Formula & Space group & Case & Method & Remark & Result \\
\hline
hydroxylated anatase TiO2(001) slab with 4.7 terminally bound OH per nm² of surface & - & N atom (in C6H19N2Si, which has no bond to the surface; bonded to 2 C and Si) of reacted SiMe2(NMe2)2 (turned into C6H19N2Si (with H from the slab, with no bond to the surface)), coverage 0.78 × 10¹⁴ cm⁻² & HSE06 ΔSCF on r²SCAN+rVV10 geometries & not checked against measurements; the real surface's full reconstruction is left out; other products may be lower & ΔEb(N 1s) vs. N bound to 2 C and one Si in gaseous (CH3)2Si[N(CH3)2]2 1.06 eV \\
isolated neutral F–Ga atom pair & - & lowest-energy state found, classical scattering from the repulsive branch, as a function of c.m. collision energy & scalar-relativistic ωB97M-V & not checked against measurements & transport cross section at 100 eV 2.50 Å²; transport cross section at 300 eV 1.46 Å²; transport cross section at 1000 eV 0.688 Å²; transport cross section at 3000 eV 0.314 Å² \\
second transition state in the aqueous cleavage of the Si-Si bond of Si(OH)-Si under the dimer of a nine-atom cage cut from Si(100) and capped with H (a cluster model of silicon) by water & - & 3 further explicit waters, in pure water, direct path with no adduct; at this point: 2 H transfers & ωB97M-V/SMD//B3LYP-D4 & - & intrinsic atomic orbital (IAO) charge on the Si center 1.12 e; IAO-derived partial atomic charge on the Si being displaced -0.13 e \\
ligand-exchange intermediate for TaCl5(g) + Al(C2H5)3(g) → Ta(C2H5)Cl4(g) + Al(C2H5)2Cl(g) & - & spin multiplicity 1, containing both the breaking and the forming bonds & ωB97X-D3(BJ) & - & r_Al–Cl (bond formed during the reaction) 2.27 Å; Al-Cl Mayer bond order (bond formed by the reaction) 0.60 \\
CH3CH2I* on Mo(110) & - & - & detailed balance with unit sticking on r²SCAN+rVV10//rev-vdW-DF2 & the same calculation in rev-vdW-DF2 missed its lab check on binding energies & log10 of the desorption rate constant in s⁻¹ at 200 °C 0.1; log10 of the desorption rate constant in s⁻¹ at 300 °C 2.8; log10 of the desorption rate constant in s⁻¹ at 400 °C 4.7 \\
TiAl3 & I4/mmm & N trapped at a vacancy of Ti, N next to 4 Al and 1 Ti & r2SCAN & - & lowest of the three local vibrational mode energies of N (host atoms fixed) 33 meV; N vibrational energy ħω (middle of three modes, frozen host lattice) 55 meV; vibrational quantum hν of N in a rigid host (stiffest of three modes) 78 meV \\
gaseous HfCl3(OCH2CF3)⁻ & - & doublet, anion of: trichloro(2,2,2-trifluoroethoxo)hafnium & ωB97X-D3(BJ) & - & shortest center-to-ligand Hf-Cl distance 2.424 Å; longest Hf–Cl distance from the central atom to a ligand 2.436 Å; d(Hf–O) 1.985 Å; smallest ∠(Cl–Hf–Cl) 93 deg; largest angle subtended at Hf by two Cl atoms 150 deg; minimum Cl-Hf-O angle 89 deg \\
otherwise Cl-covered Si(001)-2×1 & - & reaction GaCl3(g) → GaCl2* + Cl* (dissociative adsorption) at the two atoms of one dimer (bare Si and bare Si), 2.36 nm² cell & r²SCAN+rVV10 & - & zero-point vibrational energy (ZPVE) correction to the adsorption energy of the reactant before it reacts 0.03 eV; change in the product's energy relative to the separated reactants on including ZPE 0.04 eV \\
beta-Ga2O3 & No. 12 & pair made of Ga-site Li and O-site N, charge-state-specific ground-state geometry & HSE06 & the supercell may bias an open shell's anisotropy; not checked against measurements & CTL (+3/+2) referenced to the valence band edge, cell volume changed hydrostatically by -1.5% 1.795 eV; CTL (+3/+2) referenced to the valence band edge, cell volume changed hydrostatically by +1.5% 1.943 eV; defect level E(+3/+2) − Ev, (001) biaxial strain of -2% 1.819 eV; defect level E(+3/+2) − Ev, (001) biaxial strain of +2% 1.848 eV; defect level E(+3/+2) − Ev, uniaxially stressed along [100] to -1% strain 1.879 eV; defect level E(+3/+2) − Ev, uniaxially stressed along [100] to +1% strain 1.857 eV \\
monoclinic ZnGaInO4 & No. 10 & pair made of In-site Hf and Zn on the Ga site, Ga and Zn ordered in rows, charge 0, on the In site with 6 O at 2.17 to 2.23 Å, atom: Zn with 5 O at 1.99 to 2.15 Å, part of the defect & HSE06 ΔSCF on r²SCAN geometries & such values missed their lab check, which had only other elements & ΔEB(Zn 2p) relative to the perfect crystal -0.29 eV \\
bimolecular gas-phase addition step N2H4 + MoO2F2 → MoO(NH2NH)(OH)F2 & - & - & transition-state theory with Eckart tunneling on ωB97M-V//ωB97X-D3(BJ) & not checked against measurements; may be far slower at low pressure & log10 of the ratio of reaction rate to collision rate at 100 °C in the high-pressure limit -13.4; log10 of the ratio of reaction rate to collision rate at 200 °C in the high-pressure limit -11.9; log10 of the ratio of reaction rate to collision rate at 300 °C in the high-pressure limit -10.8; log10 of the ratio of reaction rate to collision rate at 400 °C in the high-pressure limit -10.0 \\
germanium-doped ZrO2 in the polar Pca2_1 phase, Ge on 6.25% of cation sites & - & relaxed lattice parameters and positions (zero stress), one Zr30Ge2O64 SQS, no configurational averaging & HSE06 on r²SCAN+rVV10 geometries & not checked against measurements & computed band gap Eg (counting any defect levels) 5.44 eV \\
6.25 cat% Al-doped polar orthorhombic HfO2 (Pca21) with charge-compensating vacancies on 1.56% of the oxygen sites and dopants sequentially filling neighboring cation layers perpendicular to the c axis & - & no applied stress or strain, modeled with a Hf30Al2O63 cell & r²SCAN+rVV10 & - & one third of the trace of the static dielectric tensor at fixed strain 21.2; long-axis (a) static dielectric constant, strain-clamped 18.7; εb at fixed strain (static) 22.6; εcc(0) at fixed strain, c being the polar axis 22.4 \\
aqueous reaction Si(OH)F2-NHSiH3 + F⁻ (Si–N cleavage, SiN_x cluster model) & - & 3 additional explicit H₂O, etchant at 1 mol L⁻¹, associative reaction path & ωB97M-V/SMD//B3LYP-D4 & this method missed its lab check; ωB97M-V's Si-N barriers are far below those from measured etch rates & Gibbs free energy of activation ΔG‡ at 25 °C for the greatest climb from the reactants or any previously reached minimum (whether or not on the path) 59.3 kJ mol⁻¹; per-bond log10 TST rate (rate in s⁻¹) for 1 M etchant at T = 25 °C 2.4; Eyring log(k2/M⁻¹ s⁻¹) per bond at 25 °C and infinite dilution 5.3 \\
clean ruthenium (0001) surface & - & TiI4 adsorbed, 1.01 nm² periodic slab model & transition-state theory on rev-vdW-DF2//r²SCAN+rVV10 & this method missed its lab check on desorption & Arrhenius activation energy of molecular desorption at 250 °C 4.86 eV; log10(k_des/s⁻¹) for molecular desorption at 150 °C -39.9; log10(k_des/s⁻¹) for molecular desorption at 250 °C -28.8; log10(k_des/s⁻¹) for molecular desorption at 350 °C -21.3; log10(k_des/s⁻¹) for molecular desorption at 450 °C -15.9 \\
O vacancy in the vicinity of the a-In3GaZn2O8/a-HfO2 interface & - & 1.4 Å into the amorphous HfO2 from interface 2, total charge +2, reaction: H in the O vacancy + H on a nearby anion → the vacancy + H2 & HSE06 & one path at one site in one model; the H2 is bound to the site; an end point may not be fully relaxed; may include a change elsewhere in the stack; not checked against measurements & reverse reaction barrier 0.33 eV \\
single Co adatom on a free-standing h-BN monolayer containing a single N vacancy & - & - & r²SCAN+rVV10 & not checked against measurements; leaving the opening costs more & ΔE‡ for downward passage through the sheet, relative to the landing site on the upper face 3.16 eV; out-of-plane diffusion barrier across the sheet from the bottom side, from the landing site 3.16 eV \\
D022 TaPd3 & I4/mmm & (111) top surface, current in that plane and perpendicular to [1-10], single crystal with fully diffuse surfaces & r²SCAN + a Boltzmann size-effect model & not checked against measurements; its bulk resistivity comes from a calculation that missed its lab check & thin-film resistivity at 295 K and 5 nm thickness 29.4 μΩ cm; thin-film resistivity at 295 K and 10 nm thickness 21.0 μΩ cm; thin-film resistivity at 295 K and 20 nm thickness 16.3 μΩ cm \\
methylated amorphous SiO2 as a model for SiOCH, with 2.8 Si–CH3 nm⁻² and 1.4 OH nm⁻² & - & tricarbonyl(2,3-dimethylbutadiene)ruthenium adsorbed, 1.45 nm² periodic slab model & rev-vdW-DF2//r²SCAN+rVV10 & not checked against measurements; one patch of a glass that a learned potential made; the slab may have a lower form & molecular adsorption energy (negative if bound) -0.59 eV \\
monoclinic Sc5Cl8 & No. 12 & - & RPBE//rev-vdW-DF2 & has imaginary modes; open d shells are described poorly without a U; only collinear orders in a small cell were searched & M_tot per f.u. 0.43 μB; max. atomic moment 0.33 μB \\
the gas-phase reaction Ti(OMe)4 + H2 → TiH(OMe)3 + MeOH & - & - & r²SCAN-D4//PBE0-D3(BJ) & not checked against measurements & ΔH(298 K) of reaction 150.2 kJ mol⁻¹ \\
amorphous In-Ga-Zn oxide (In:Ga:Zn = 1:3:6) & - & Zn atom (with a share of the trapped electrons; neighbours O at 2.03, 2.03 and 2.05 Å; nearest metal Zn at 2.49 Å; 2.82 Å from the defect) at an O vacancy holding one H (charge -1; as H on metal; the missing O was bonded to 1 In and 2 Zn; nearest metals Zn at 1.8 Å, In at 2.1 Å, Zn at 2.8 Å, Zn at 2.8 Å and Zn at 3.0 Å) & r2SCAN & a learned potential made the glass; it may ionize in a larger cell; metals trap two of the electrons, and in HSE06 such forms are almost never as stable as charge +1 & sphere-projected s population difference for the same atom (defective minus defect-free) 0.08 \\
bcc Nb & - & Ag–vacancy pair, lowest-energy structure on the migration pathway & RPBE & a rival form or path lies close; the same calculation in PBEsol missed its lab check & lowest eigenvalue of the elastic dipole tensor (positive for lattice expansion) -8.7 eV; median of the three elastic dipole tensor eigenvalues (positive when the crystal tends to expand) -8.7 eV; maximum eigenvalue of the elastic dipole tensor Pij (positive = expansive) -6.5 eV \\
reaction Al(CH3CH(CH2)CH3)(acac)* → Al(acac)* + CH3CH(CH2)CH3* on Al-terminated θ-CuAl2(001) & - & acac: acetylacetonate & rev-vdW-DF2 & - & transition-state Al–C bond length for the bond being broken 2.65 Å; magnitude of the imaginary frequency at the transition state in the rigid-slab approximation 78 1/cm; net atomic Bader charges summed over the adsorbate in the transition state -0.58 e; change in forward activation energy on including zero-point energy -0.04 eV \\